Calculations on interstitial P (Pᵢ) diffusion in Ti₂AlC (P6₃/mmc) (in the fastest direction, within the (001) plane, under 1 bar of P2, as if the solution stayed dilute and no compound formed) with r2SCAN + harmonic transition-state theory (remark: not checked against measurements; beyond the dilute limit, so only a formal value) yield a log₁₀[Φ/(atoms m⁻¹ s⁻¹)] at 100 °C of 30.9, a log₁₀[Φ/(atoms m⁻¹ s⁻¹)] at 400 °C of 25.1 and a log₁₀[Φ/(atoms m⁻¹ s⁻¹)] at 800 °C of 22.4.
With r2SCAN+rVV10 + harmonic transition-state theory on rescaled r2SCAN geometries and vibrations, we obtain for interstitial He (Heᵢ) diffusion in Pd₂Si (P6̄2m) (in the fastest direction, within the (001) plane, under 1 bar of He, as if the solution stayed dilute and no compound formed) (remark: not checked against measurements) a log₁₀[Φ/(atoms m⁻¹ s⁻¹)] at 100 °C of -39.6, a log₁₀[Φ/(atoms m⁻¹ s⁻¹)] at 400 °C of -14.9 and a log₁₀[Φ/(atoms m⁻¹ s⁻¹)] at 800 °C of -3.4.
With r2SCAN + harmonic transition-state theory, we obtain for interstitial F (Fᵢ) diffusion in Nb₄N₃ (I4/mmm) (at rest F takes a site of N and pushes that atom out, in the fastest direction, nearly isotropic, under 1 bar each of HF and H2, as if the solution stayed dilute and no compound formed) (remark: not checked against measurements; the lowest interstitial has a host atom off its site, which may take a high barrier to reach) a log₁₀[Φ/(atoms m⁻¹ s⁻¹)] at 100 °C of -46.1, a log₁₀[Φ/(atoms m⁻¹ s⁻¹)] at 400 °C of -17.3 and a log₁₀[Φ/(atoms m⁻¹ s⁻¹)] at 800 °C of -3.8.
Calculations on interstitial F (Fᵢ) diffusion in IrSi (Pnma) (at rest F takes a site of Si and pushes that atom out, in the fastest direction, along [010], under 1 bar each of HF and H2, as if the solution stayed dilute and no compound formed) with r2SCAN + harmonic transition-state theory (remark: not checked against measurements; the barrier along one axis is at rougher settings; one hop wasn't confirmed by a DFT saddle, so a barrier may be higher) yield a log₁₀[Φ/(atoms m⁻¹ s⁻¹)] at 100 °C of -33.6, a log₁₀[Φ/(atoms m⁻¹ s⁻¹)] at 400 °C of -11.2 and a log₁₀[Φ/(atoms m⁻¹ s⁻¹)] at 800 °C of -0.6.